DFT-r2SCAN gives Ga4C2SSe [I-4] an E_form of -0.24 eV/atom.

DFT-r2SCAN predicts that Zr4Co7Ge6 [Im-3m] has a D(E) averaged from about 0.4 eV below to about 0.4 eV above EF of 0.517 states/eV per atom.

DFT-PBEsol gives In4AuLiSr2 [Amm2] a V/N of 25.1 Å³ per atom.

PBEsol+SOC gives ScCl3 [P63/m] a calculated band-gap energy of 3.07 eV.

DFT-r2SCAN gives PbS2 [P4/nmm] a lowest zone-center optical phonon frequency (negative if imaginary) of 21.88 cm-1.

HSE06@PBE predicts that Al3GaAs2P2 [Pm] (-4.5% strain along [010], no Poisson relaxation) has a calculated band-gap energy of 1.68 eV.

r2SCAN+rVV10 gives SnTi2S3Se3 [P3m1] (ε_[1-100] = -1.5%, uniaxial) a length of lattice vector a of 3.533 Å, a unit-cell parameter c of 18.03 Å, a ρ_calc of 4.622 g/cc, a mean distance to the closest neighbouring atom of 2.515 Å, a shortest Se nearest-neighbour distance of 2.542 Å and a longest Se–neighbour distance in the first coordination sphere of 2.585 Å.

TPSS predicts that Al2In4N5As [P3m1] has a D(E) averaged from about 0.4 eV below to about 0.4 eV above EF of 0.179 states/eV per atom.

DFT-r2SCAN gives MoTi4N5 [I4/mmm] a V/N of 9.7 Å³ per atom.

DFT-HSE06 gives Ni5PdPt4 [P4/mmm] a magnetic moment per atom of 0.73 Bohr magnetons per atom.

r2SCAN+rVV10 predicts that SnSi4C [P3m1] (-3% biaxial strain in the (0001) plane) has a lattice strain Δd/d0 of the (0001) planes of 1.167 %.

DFT-HSE06 gives Au8In2SnPbSb4 [Cmmm] a D(E) averaged from about 0.4 eV below to about 0.4 eV above EF of 0.379 states/eV per atom.

DFT-r2SCAN gives Au7Co [I4/mmm] (remark: doubtful: it includes the strain energy of another functional's geometry) an E_form of 0.13 eV/atom.

HSE06+D3(BJ) gives ReNbSe4 [Pm] an electron effective mass of 0.51 m_0.

DFT-PBEsol predicts that Au3Ag2MgLi [C2] has a V/N of 17.9 Å³ per atom.

PET-OMAD-S+D3(BJ) (machine-learned potential) predicts that RuO4 [C2/c] (biaxial ε∥ = -3%, (100) plane) has an E_strain of 2.093 meV/atom and a ⟨σ∥⟩ (tension positive) of -0.815 GPa.

DFT (LDA) predicts that SO2 [Aea2] has a harmonic mean of the directional hole effective masses of 1.436 m_0.

PET-OMat-S (machine-learned potential) predicts that SnSi7C3Ge5 [R3m] (remark: without LO-TO splitting) has a highest optical phonon frequency at Γ of 723 cm-1.

MGGAC predicts that Sr5N2Se2 [C2/m] (at p = 8 GPa) (remark: doubtful) has an electron effective mass of 0.51 m_0.

DFT (LDA) gives Nb2MnFeIr2Al2 [P-4m2] (+1.5% biaxial strain in the (001) plane, other dimensions held) a magnetic moment per atom of 0.11 Bohr magnetons per atom.

DFT (LDA) gives GaScN2 [Cm] a harmonic mean of the directional hole effective masses of 0.340 m_0.

DFT-r2SCAN predicts that NiBa2N2 [I4/mmm] has a magnetic moment per atom of 0.40 Bohr magnetons per atom.

DFT-r2SCAN gives Ti4EuBa3O10 [I4/mmm] a transverse acoustic velocity vT in polycrystalline form of 3.660 km s⁻¹ and an elastic-constant Debye temperature TD of 500.6 K.

DFT-r2SCAN predicts that Mn2PtIn3 [P4/mmm] (on the lattice of Mn2NiIn3) has a magnetic moment per atom of 1.15 Bohr magnetons per atom.